Q: What does PBEsol+D3 give for KAlTe2 (I4/mcm) (remark: doubtful: it includes the strain energy of another functional's geometry)?
A: The formation energy is -0.8 eV/atom.

Q: What does LDA give for Mg2La2Sb2O (I4/mmm)?
A: The formation energy is -1.5 eV/atom.

Task: estimate the PET-OMat-S (machine-learned potential) result for PbCd4Se5 (R3m).
Answer: formation energy -0.6 eV/atom

Q: What does PBEsol give for CuNi5Sb2 (I4/mmm)?
A: The formation energy is -0.1 eV/atom.

Q: What does rev-vdW-DF2 give for Cu2HgSnSeTe3 (Cm) (remark: doubtful: it includes the strain energy of another functional's geometry)?
A: The formation energy is -0.1 eV/atom.

Q: What does r2SCAN+rVV10 give for Ta4P5 (I4/m) (remark: doubtful: it includes the strain energy of another functional's geometry)?
A: The formation energy is -0.6 eV/atom.

Task: estimate the SG4 result for TiPdAl (P63/mmc).
Answer: formation energy -0.7 eV/atom

Q: What does PET-MAD-S 1.6 (machine-learned potential) give for NaBH4 (sodium tetrahydridoborate) (Cmcm)?
A: The formation energy is -0.3 eV/atom.
In the lab, NaBH4 (Fm-3m) shows a formation enthalpy of -188.6 kJ/mol (298 K).

Q: What does MACE-MPA-0 (machine-learned potential) give for Fe3Au2 (P4/mmm)?
A: The formation energy is 0.2 eV/atom.

Task: estimate the SevenNet-l3i5 (machine-learned potential) result for AgCo (P4/mmm).
Answer: formation energy 0.4 eV/atom

Q: What does PET-MAD-S 1.6 (machine-learned potential) give for Pd7Al (Fm-3m)?
A: The formation energy is -0.3 eV/atom.

Q: What does PET-OMat-S (machine-learned potential) give for Co2NiCuAl4 (Amm2)?
A: The formation energy is -0.5 eV/atom.

Task: estimate the r2SCAN+D3(BJ) result for NaCl-type mercury(II) sulfide (remark: doubtful).
Answer: formation energy -0.1 eV/atom
In the lab, HgS (α (cinnabar), P3121) shows a formation enthalpy of -58.2 kJ/mol, or -0.302 eV/atom (298 K).

Task: estimate the HSE06 result for KNaPo (P4/nmm).
Answer: formation energy -1.0 eV/atom

Q: What does PBEsol give for Ti2CuAl (P21/m)?
A: The formation energy is -0.2 eV/atom.

Task: estimate the N12 result for TiSn3SSe7 (P3m1) (remark: doubtful: it includes the strain energy of another functional's geometry).
Answer: formation energy -0.5 eV/atom

Q: What does MS-B86bl give for spinel zinc gallium oxide (remark: doubtful: it includes the strain energy of another functional's geometry)?
A: The formation energy is -1.7 eV/atom.

Task: estimate the r²SCAN result for Zn4S2SeTe (R3m).
Answer: formation energy -0.5 eV/atom

Q: What does r2SCAN+D3(BJ) give for TaNbS4 (P-6m2)?
A: The formation energy is -1.3 eV/atom.

Task: estimate the rev-vdW-DF2 result for PdSi (palladium monosilicide) (Pm-3m).
Answer: formation energy -0.3 eV/atom
As measured, PdSi (Pnma) has a formation enthalpy of -57.7 kJ/mol, or -0.299 eV/atom (298 K).

Q: What does r²SCAN give for GdY3Lu4O12 (Pm)?
A: The formation energy is -3.8 eV/atom.

Q: What does HSE06 give for NaBa3Ta2O9 (P-3m1)?
A: The formation energy is -2.8 eV/atom.

Task: estimate the r²SCAN result for HfZrTi4Mo2C6 (Pm).
Answer: formation energy -0.7 eV/atom

Task: estimate the MS0 result for TaCo2Al3 (P4/mmm) (remark: doubtful: it includes the strain energy of another functional's geometry).
Answer: formation energy -0.5 eV/atom

Q: What does r2SCAN+D3(BJ) give for Mo2SSe3 (P3m1)?
A: The formation energy is -0.8 eV/atom.

Task: estimate the r2SCAN+D3(BJ)-ATM result for V4Si2CN (P-3m1).
Answer: formation energy -0.7 eV/atom

Q: What does HSE06 give for SnCdSSe (P2/m) (remark: doubtful: it includes the strain energy of another functional's geometry)?
A: The formation energy is -0.5 eV/atom.

Task: estimate the r²SCAN result for CrMoIr2 (P2/m) (remark: doubtful: it includes the strain energy of another functional's geometry).
Answer: formation energy -0.2 eV/atom

Q: What does MACE-MPA-0 (machine-learned potential) give for Sn2ZrO4 (P42/mbc)?
A: The formation energy is -2.3 eV/atom.

Q: What does MS1 give for VC (vanadium(IV) carbide) (P63/mmc) (relaxed from the NiAs structure type)?
A: The formation energy is -0.2 eV/atom.
As measured, VC (Fm-3m) has a formation enthalpy of -100.83 kJ/mol, or -0.52254 eV/atom (298 K).

Q: What does MACE-MPA-0 (machine-learned potential) give for Sn2Si4C3Ge3 (Pmm2)?
A: The formation energy is 0.3 eV/atom.

Task: estimate the SevenNet-0 (machine-learned potential) result for Ba4YAsO8 (Cmmm).
Answer: formation energy -2.6 eV/atom